First-principles data

compound  symmetry  functional  net spin moment [Bohr magnetons per atom]
monoclinic molybdenum(IV) oxide  P2_1/c, #14  vdW-DF-cx  0.00
gadolinium manganite  Pnma, #62  r2SCAN+D4  0.60